First-principles data

| crystal | symmetry | system | theory | remark | γ_surf [J m-2] |
|---|---|---|---|---|---|
| IrRhCoAl3 | P4mm, No. 99 | (110) facet, thickness t = 8.3 Å | r²SCAN+rVV10 | - | 2.46 |
| SrMg4Ag2 | P42/mnm, No. 136 | (001) facet, thickness t = 4.6 Å | vdW-DF-C09 | doubtful: it includes the strain energy of another functional's geometry | 1.05 |
| Sc6Ru5Co | Immm, No. 71 | (001) facet, thickness t = 6.7 Å | HSE06 hybrid DFT | doubtful: it includes the strain energy of another functional's geometry | 2.22 |
| Pb2CdSTe2 | P-3m1, No. 164 | (11-20) facet, thickness t = 8.7 Å | r2SCAN meta-GGA | - | 0.20 |